[LAK] β-La, r2SCAN structure (remark: the structure isn't fully relaxed; the lattice has imaginary phonons at 295 K in one or more functionals): ballistic conductance per unit area across the (001) plane = 0.913 ×10¹⁵ S/m², ballistic conductance per unit area across the (110) plane = 0.903 ×10¹⁵ S/m², ballistic conductance per unit area across the (111) plane = 0.924 ×10¹⁵ S/m²
[r2SCAN + spin-orbit coupling] Ba2Pd5Ge4 (Cmce, #64), r2SCAN structure, axes c < a < b: ballistic conductance per unit area across the (111) plane = 0.289 ×10¹⁵ S/m²
[LAK] Hf5Si3 (P6_3/mcm, #193), r2SCAN structure: ballistic conductance per unit area across the (0001) plane = 0.382 ×10¹⁵ S/m², ballistic conductance per unit area across the (10-10) plane = 0.261 ×10¹⁵ S/m², ballistic conductance per unit area across the (11-20) plane = 0.259 ×10¹⁵ S/m², ballistic conductance per unit area across the (10-11) plane = 0.360 ×10¹⁵ S/m²
[HSE06] Pd2Be (I4/mmm, #139) (remark: not checked against measurements): ballistic conductance per unit area across the (001) plane = 0.763 ×10¹⁵ S/m², ballistic conductance per unit area across the (100) plane = 0.837 ×10¹⁵ S/m², ballistic conductance per unit area across the (110) plane = 0.819 ×10¹⁵ S/m², ballistic conductance per unit area across the (101) plane = 0.815 ×10¹⁵ S/m², ballistic conductance per unit area across the (111) plane = 0.825 ×10¹⁵ S/m², average Sharvin conductance per unit area over all plane orientations = 0.813 ×10¹⁵ S/m²
[PBEsol] CaNiGe (P4/nmm, #129), r2SCAN structure: ballistic conductance per unit area across the (001) plane = 0.357 ×10¹⁵ S/m², ballistic conductance per unit area across the (100) plane = 0.718 ×10¹⁵ S/m², ballistic conductance per unit area across the (110) plane = 0.733 ×10¹⁵ S/m², ballistic conductance per unit area across the (101) plane = 0.646 ×10¹⁵ S/m², ballistic conductance per unit area across the (111) plane = 0.687 ×10¹⁵ S/m²
[PBEsol] TiReSi (P-62m, #189), r2SCAN structure: ballistic conductance per unit area across the (0001) plane = 0.302 ×10¹⁵ S/m², ballistic conductance per unit area across the (10-10) plane = 0.137 ×10¹⁵ S/m², ballistic conductance per unit area across the (11-20) plane = 0.141 ×10¹⁵ S/m², ballistic conductance per unit area across the (10-11) plane = 0.277 ×10¹⁵ S/m²
[r2SCAN + spin-orbit coupling] Ga (Cmce, #64), r2SCAN structure, axes a < c < b: ballistic conductance per unit area across the (111) plane = 0.440 ×10¹⁵ S/m²
[LAK] L12 NbZn3, r2SCAN structure: ballistic conductance per unit area across the (001) plane = 0.488 ×10¹⁵ S/m², ballistic conductance per unit area across the (110) plane = 0.501 ×10¹⁵ S/m², ballistic conductance per unit area across the (111) plane = 0.473 ×10¹⁵ S/m²
[PBEsol] YCu2Sn2 (P4/nmm, #129), r2SCAN structure: ballistic conductance per unit area across the (001) plane = 0.385 ×10¹⁵ S/m², ballistic conductance per unit area across the (100) plane = 0.492 ×10¹⁵ S/m², ballistic conductance per unit area across the (110) plane = 0.473 ×10¹⁵ S/m², ballistic conductance per unit area across the (101) plane = 0.493 ×10¹⁵ S/m², ballistic conductance per unit area across the (111) plane = 0.474 ×10¹⁵ S/m²
[HSE06] ZrP2 (Pnma, #62), r2SCAN structure, axes b < a < c: ballistic conductance per unit area across the (111) plane = 0.140 ×10¹⁵ S/m²
[LAK] NbRh3 (Pm-3m) (remark: not checked against measurements): ballistic conductance per unit area across the (001) plane = 0.805 ×10¹⁵ S/m², ballistic conductance per unit area across the (110) plane = 0.772 ×10¹⁵ S/m², ballistic conductance per unit area across the (111) plane = 0.781 ×10¹⁵ S/m², average Sharvin conductance per unit area over all plane orientations = 0.786 ×10¹⁵ S/m²
[LAK] tetragonal LaC2 (I4/mmm, #139), r2SCAN structure: ballistic conductance per unit area across the (001) plane = 0.700 ×10¹⁵ S/m², ballistic conductance per unit area across the (100) plane = 0.551 ×10¹⁵ S/m², ballistic conductance per unit area across the (110) plane = 0.515 ×10¹⁵ S/m², ballistic conductance per unit area across the (101) plane = 0.594 ×10¹⁵ S/m², ballistic conductance per unit area across the (111) plane = 0.548 ×10¹⁵ S/m²
[PBEsol] ZrAu3 (Pmmn, #59), with the a axis shorter than b (remark: not checked against measurements): ballistic conductance per unit area across the (111) plane = 0.518 ×10¹⁵ S/m², average Sharvin conductance per unit area over all plane orientations = 0.540 ×10¹⁵ S/m²
[PBEsol] CaNi12B6 (R-3m, #166), r2SCAN structure: ballistic conductance per unit area across the (0001) plane = 0.536 ×10¹⁵ S/m², ballistic conductance per unit area across the (10-10) plane = 0.524 ×10¹⁵ S/m², ballistic conductance per unit area across the (11-20) plane = 0.510 ×10¹⁵ S/m², ballistic conductance per unit area across the (10-11) plane = 0.525 ×10¹⁵ S/m²
[PBEsol] InP3 (R-3m, #166), r2SCAN structure: ballistic conductance per unit area across the (0001) plane = 0.126 ×10¹⁵ S/m², ballistic conductance per unit area across the (10-10) plane = 0.128 ×10¹⁵ S/m², ballistic conductance per unit area across the (11-20) plane = 0.128 ×10¹⁵ S/m², ballistic conductance per unit area across the (10-11) plane = 0.122 ×10¹⁵ S/m²
[PBEsol] YRh3Si2 (P6/mmm, #191), r2SCAN structure: ballistic conductance per unit area across the (0001) plane = 0.703 ×10¹⁵ S/m², ballistic conductance per unit area across the (10-10) plane = 0.253 ×10¹⁵ S/m², ballistic conductance per unit area across the (11-20) plane = 0.258 ×10¹⁵ S/m², ballistic conductance per unit area across the (10-11) plane = 0.586 ×10¹⁵ S/m²